Computed values

Na2SnCl4F2 (C2/m) by DFT-PBEsol (remark: doubtful: the cell and its end members may not have kept one structure) -> energy relative to the composition-weighted average of Na₂SnF₆ and Na₂SnCl₆ in their P3̄1m forms 8.495 meV/atom